Computed values

gas-phase reaction Pt(MeCp)Me3 + HF → PtMe3F + MeCpH
functional: PBE0-D3(BJ)
magnitude of the transition state's imaginary frequency: 812 cm-1
F-H distance in the transition state (breaking bond): 1.229 Å
Pt-C distance in the transition state (breaking bond): 3.144 Å
C-H distance in the transition state (forming bond): 1.313 Å
Pt-F distance in the transition state (forming bond): 2.144 Å

clean (110) surface of tungsten, MoOCl4 adsorbed on a full inhibitor layer of pyridine (bound by pyridine → C5H4N* + ½ H2; 4.7 per nm²), 1.48 nm² cell, gas at 10 Pa
functional: transition-state theory on r²SCAN+rVV10
remark: not checked against measurements; each molecule is taken to wait as the bound ion; the adsorbed precursor is ionized, so this holds only at about one per cell; with estimated vibrations
log10 of the equilibrium fractional coverage by the intact molecule, ignoring reactions (400 °C): 0.0

InGaZnO4 (space group P2/m), Ga on Zn's site next to Zn on Ga's site, Ga and Zn ordered in rows, charge +1, spin 1/2, about C1 symmetry, nucleus: Ga with 5 O at 1.88 to 2.01 Å, 1.95 Å from the atom with the most spin
functional: DD-PBE0 on HSE06 geometries
quadrupole coupling eQVzz/h of ⁶⁹Ga: 23.5 MHz
net spin on the atom (in its Voronoi cell): -0.011 electrons

pristine m-WO<sub>3</sub>(001), ordered monolayer of the alcohol C10H5F17O (R-OH → RO* + H*, R = 1H,1H,2H,2H-perfluorodecyl, H* on a surface anion), 1.84 molecules per nm², 1 per cell
functional: rev-vdW-DF2
remark: protons moved, so the layer isn't quite the equation's product
number of gauche bonds in the tails: 0 per cell
mean number of bonds to the surface: 1 per molecule
bond length from the molecule's O to the surface's W: 2.31 Å